Computed values

PBEsol+SOC gives TaRuFe2 [P4/mmm] a magnetization M of 0.62 μ_B/atom.

r2SCAN predicts that YRh2P2 [P4/nmm] (+2% axial strain in the [001] direction) has a density of electronic states g(E) within roughly 0.2 eV on either side of the Fermi level of 0.447 states/eV per atom, a strain energy of 2.963 meV atom⁻¹ and a uniaxial normal stress (compression negative) of 3.057 GPa.

r2SCAN gives chalcopyrite silver indium telluride a G_VRH of 14.13 GPa, an E_VRH of 38.08 GPa, a c11 of 52.97 GPa, a c12 of 35.48 GPa and a c13 of 36.11 GPa.

HSE06+D3(BJ) gives C10H6As4O4 [Fmmm] an average volume per atom of 14.5 A^3/atom.

rSCAN predicts that Ta2MoOs [Fm-3m] (in the Ta2MoFe lattice) has a density of electronic states g(E) within roughly 0.2 eV on either side of the Fermi level of 0.251 states/eV per atom and an average electron speed at the Fermi level of 5.269 10⁵ m/s.

GFN1-xTB (tight binding) predicts that Ga2Al2As3Sb [R3m] has an average volume per atom of 23.9 A^3/atom.

r2SCAN gives PbSnTe2 [P4/mmm] an average volume per atom of 33.7 A^3/atom.

r2SCAN gives SnF2O3S2 [P3_121] (remark: doubtful: it includes the strain energy of another functional's geometry) a formation enthalpy of -1.23 eV per atom.

HSE06 gives silver aluminium telluride [Amm2] (remark: doubtful: it includes the strain energy of another functional's geometry) an energy relative to the I-42d ordering of 116.8 meV atom⁻¹.

PBEsol predicts that K3AuS2 [R32] has an average volume per atom of 39.0 A^3/atom.

MACE-MPA-0 (machine-learned potential) predicts that Nb2Cu3Ti [P63/mmc] has a G_VRH of 46.50 GPa, an E_VRH of 125.8 GPa, a c11 of 215.7 GPa, a c12 of 125.6 GPa, a c13 of 99.10 GPa and a c33 of 206.4 GPa.

HSE06 gives SbNO [I212121] (-1.5% uniaxial strain along [001]) a calculated bandgap energy of 2.60 eV.

r2SCAN+rVV10 gives C2H2Cl4 [P2_1/c] an average volume per atom of 17.4 A^3/atom.

r2SCAN predicts that Zn3CdGa2N2O4 [P1] (+0.75% axial strain in the [100] direction) has a maximum distance from N to its first-shell neighbors of 2.178 angstrom and a mean lateral strain ε_lat of -0.212 %.

r2SCAN gives MgZrAu [P-62m] (in the MgZrPd lattice) a bulk modulus B_0 of 134 GPa.

HSE06 gives MnN [I4/mmm] (+2% biaxial strain in the (001) plane) a magnetization M of 0.00 μ_B/atom.